Q: What does PBEsol on HSE06 geometries give for a complex of a lanthanum vacancy defect and a fluorine dopant on an oxygen site in hexagonal La$_{2}$O$_{3}$ (charge -3, spin 1/2, on the O site with 4 La at a mean 2.39 Å, about Cs symmetry, nucleus: La with 7 O at 2.32 to 2.72 Å, 6.75 Å from the atom with the most spin) (remark: hardly checked against measurements for such a metal; the orbital term is left out, and may be large; the isotropic part lacks core polarization)?
A: The isotropic hyperfine constant a$_{iso}$ of ¹³⁹La is 18.0 MHz and the anisotropic ¹³⁹La hyperfine coupling constant b (A∥ = a + 2b) is -0.34 MHz.

Q: What does r2SCAN on HSE06 geometries give for a complex of a lanthanum dopant on a zirconium site and a lanthanum dopant on a zirconium site in baddeleyite (ZrO$_{2}$) (charge -1, spin 1/2, about C1 symmetry, nucleus: La with 7 O at 2.25 to 2.44 Å, part of the defect, 4.38 Å from the atom with the most spin) (remark: this charge is never the stable one; the isotropic part lacks core polarization)?
A: The isotropic hyperfine constant a$_{iso}$ of ¹³⁹La is 12.8 MHz and the anisotropic ¹³⁹La hyperfine coupling constant b (A∥ = a + 2b) is 4.75 MHz.